DFT results

DFT (PBEsol) gives the (11-20) surface of Zr2S3 [R-3] (9.2 Å film) a density of electronic states g(E) within roughly 0.2 eV on either side of the Fermi level of 0.372 states/eV per atom.
rVV10 gives the (100) face of ZrNb₂C₂ [Immm] (9.7 Å thick film) a density of electronic states g(E) within roughly 0.2 eV on either side of the Fermi level of 0.467 states/eV per atom.
BLYP predicts that InGa₃Se₄Te₄ [P1] has an average electron effective mass of 0.22 m_0.
r2SCAN meta-GGA predicts that In₃GaAl₂P₆ [Cm] has an average electron effective mass of 0.35 m_0.
DFT (PBEsol) predicts that Na₄NiPtSe₄ [Cm] has a mean interatomic distance between platinum and its 4 nearest neighbouring atoms of 2.453 Å and a mean interatomic distance between nickel and its 4 nearest neighbouring atoms of 2.349 Å.
r2SCAN meta-GGA gives a neutral Zr-on-Ru antisite defect in ZrRuIrAl [F-43m] (32-atom simulation cell) (remark: doubtful: the moment doesn't fit the electron count, so bands are partly filled on this k-mesh) a net μ_spin per cell of 2.223 μ_B and a maximum local spin moment of 0.916 μ_B.
r²SCAN+D3(BJ) gives a sheet of PdSnSe₃ (remark: doubtful: the average over energy may be far from the value at the Fermi level itself, and can even change the other way) a density of electronic states g(E) within roughly 0.4 eV on either side of the Fermi level of 0.425 states/eV per atom.
DFT (PBEsol) predicts that neutral N at an interstitial site in Ti₅NbIr₆ [Immm] (24-site supercell, all Δμ = 0 relative to the elemental phases) has a defect formation energy of -1.27 eV.
DFT (PBEsol) gives the (010) face of RbH₂OF [Pnma] (6.2 Å thick film) a CBM depth below vacuum of 1.26 eV.
HSE06 hybrid DFT gives the (100) face of CaTiIr₂Ge [I-4m2] (6.0 Å thick film) a workfunction of 3.69 eV.
SG4 gives Au at the Pd position in V₇Pd [I4/mmm] (1/4 substitution) a density of electronic states g(E) within roughly 0.4 eV on either side of the Fermi level of 1.075 states/eV per atom.
HSE06 hybrid DFT predicts that the (11-20) surface of CaGeSeO6 [P312] (4.9 Å film) has a CBM depth below vacuum of 3.01 eV.
r2SCAN meta-GGA gives the (11-20) face of TiNiAl₂ [P3m1] (5.6 Å thick film) a workfunction of 3.75 eV.
N12-SX gives the (10-11) surface of SrO [P63/mmc] (11.9 Å film) an ionization potential of 5.09 eV.
r²SCAN+rVV10 gives a neutral In interstitial in In₃Al₂N₅ [Imm2] (30-site supercell, all Δμ = 0 relative to the elemental phases) a defect formation energy of 7.71 eV.
r2SCAN meta-GGA gives the (10-10) face of CePtIn [P-62m] (13.0 Å thick film) (remark: doubtful: it includes the strain energy of another functional's geometry) an E_surf of 1.36 J/m2.